First-principles data

| Compound | Symmetry | Method | Shear modulus [GPa] | Young's modulus [GPa] |
|---|---|---|---|---|
| Sr4SnO6 | R-3c | r²SCAN | 53 | 134 |
| YSbTe | P4/nmm | r2SCAN+rVV10 | 33 | 84 |
| La2Mg6Sn3 | P-62m | r²SCAN | 35 | 84 |
| InSnO3 | P-31m | r²SCAN | 33 | 89 |
| Fe7Al3 | C2/m | r²SCAN | 59 | 157 |
| AgCu2SbS4 | I-42m | r²SCAN | 22 | 59 |
| BaCu3O4 | Cmmm | r2SCAN+U | 41 | 107 |
| ZrMoAl | Amm2 | r²SCAN | 66 | 172 |
| monazite-type strontium selenate | - | r²SCAN | 31 | 79 |
| InGe2Sb | I-42d | r2SCAN+rVV10 | 30 | 77 |
| InAsS4 | P2/m | r2SCAN+rVV10 | 21 | 53 |
| Mg3ZnO4 | Pm-3m | r²SCAN | 119 | 290 |
| Sc4CO | Imma | r²SCAN | 61 | 152 |
| Sr3Zn2As4 | C2/m | r²SCAN | 32 | 80 |
| Sr2Ni3Ge5 | Ibam | r²SCAN | 48 | 122 |
| monoclinic zirconium molybdate | C2/c | r²SCAN | 46 | 120 |
| BaSe2S | P-42_1m | r²SCAN | 19 | 48 |
| Ag6OsCl12 | R-3 | r2SCAN+rVV10 | 10 | 27 |
| Ho5NiPb3 | P6_3/mcm | GGA-PBEsol | 37 | 94 |
| BaCu2Sb2 | P4/nmm | r²SCAN | 31 | 79 |
| T′-samarium cuprate | I4/mmm | r²SCAN | 70 | 183 |
| CuZn2GaSe4 | I-4 | r²SCAN | 31 | 81 |
| lithium orthothioborate | Pnma | r²SCAN | 13 | 34 |
| LiYNiF6 | P4_2nm | r2SCAN+U | 29 | 76 |